At the DFT-r2SCAN level, Ti substituting for Al at the coincidence interface of RuAl(110) with Si-terminated 3C-SiC(111) (one solute atom per 1.64 nm², matched at 13:20 surface cells, rotated by 16.1°, SiC strained by 0.8% and -1.3%) (remark: not checked against measurements; an idealized interface, with no sites tried inside the SiC; the host has moments that may be an artifact) shows a free surface segregation energy, bulk RuAl substitutional site → RuAl fracture surface (negative when surface-bound) of -0.05 eV.